Calculated properties

PBEsol on rescaled r2SCAN geometries predicts that an interstitial P atom in AlN2Ti (I41/amd, No. 141) (most stable configuration, P chemical potential from PH3 (reactant) and H2 (product)) (remark: not checked against measurements; the small cell strains the interstitial, raising its energy) has a solution energy without ZPE correction of 7.35 eV and an impurity solution energy after r2SCAN zero-point correction of 7.21 eV. r2SCAN on r2SCAN+rVV10 geometries gives a Ti atom (bonded to 4 O, and to N of the surface) of intact adsorbed Ti(OiPr)4 on bare (0001) β-Si3N4 (coverage = 0.67/nm2) (remark: the surface is metastable, as it has a lower form) an initial-state Bader charge of Ti (no core hole) of 2.22 e. transition-state theory on r2SCAN+rVV10 with PBEsol's prefactor gives a single Hf adatom at a B step (with a triangular microfacet) of Pd(111) (remark: this method missed its lab check on barriers; the adatom is metastable, as it's lower once it enters or rearranges the surface; the slab's magnetism may be an artefact) a per-path rate constant for hopping along the foot of the step at 25 °C of 5500 s⁻¹, a per-path rate constant for hopping along the foot of the step at 100 °C of 280000 s⁻¹, a per-path rate constant for hopping along the foot of the step at 250 °C of 2.4e+07 s⁻¹ and a per-path rate constant for hopping along the foot of the step at 400 °C of 2.9e+08 s⁻¹. r2SCAN+rVV10 predicts that the band of the Al-N stretch of NH2 bonded to Al (mixed with the rock of NH2 bonded to Al; motion of the slab's own bonds; 4 modes per cell) at the reacting site before the step N-H* + Hf(NEtMe)4 → N-Hf(NEtMe)3* + HNEtMe on saturated AlN(10-10) with one Al–NH2 bond per topmost Al and one N–H bond per topmost N (supercell cross-section 0.9 nm²) has an average bond length for the stretching mode of 1.829 Å, a Cartesian IFC between the bonded atoms in the bond direction of 15.4 eV/Å² and a band composition (share of the assigned motion) of 61 %.